First-principles data

Cl/Al(111) at a coverage of 1.2 atoms/nm², recoil ejection of AlCl from the surface, kick along the outward normal to the group fragment of 1 Al and 1 Cl as a whole, which has 6 Al-Al bonds to the surface and whose Al lies 2.18 Å below the highest atom, 0.83 nm² cell at 0 K, one trajectory after a recoil of 2.819 eV by r2SCAN molecular dynamics -> force pulling the fragment of 1 Al and 1 Cl back (at 17.19 fs) 0.44 eV/Å, force pulling the fragment of 1 Al and 1 Cl back (at 35.85 fs) 1.09 eV/Å, force pulling the fragment of 1 Al and 1 Cl back (at 57.03 fs) 1.48 eV/Å, force pulling the fragment of 1 Al and 1 Cl back (at 80.34 fs) 1.26 eV/Å, force pulling the fragment of 1 Al and 1 Cl back (at 115.4 fs) 0.66 eV/Å, force pulling the fragment of 1 Al and 1 Cl back (at 162.15 fs) 0.29 eV/Å